First-principles data

crystal & symmetry & system & theory & G [GPa] & Young's modulus [GPa] \\
\hline
Ru8H3 & P-3m1 & no spin & DFT (PBE) & 164 & 415 \\